{"formula": "InTe", "sg": "#187", "xc": "PBE+D4", "minimum optical phonon frequency ω_min at the Γ point (imaginary modes negative) [cm-1]": 10.10}
{"formula": "MnCoF4", "sg": "P-4m2", "xc": "PBE+U", "E_f [eV/atom]": -2.6}
{"formula": "CuAl", "sg": "#166", "xc": "revPBE", "ρ0λ within the basal plane [10⁻¹⁶ Ω m²]": 6.962, "c-axis resistivity scaling figure of merit (ρ0λ) [10⁻¹⁶ Ω m²]": 10.32}
{"formula": "BTiN2Cl", "sg": "#119", "xc": "PET-MAD-S 1.6 (machine-learned potential)", "elastic modulus C11 [GPa]": 140.4, "elastic modulus C12 [GPa]": 158.1, "elastic modulus C13 [GPa]": 91.54, "elastic modulus C33 [GPa]": 317.9, "elastic modulus C44 [GPa]": 0.39}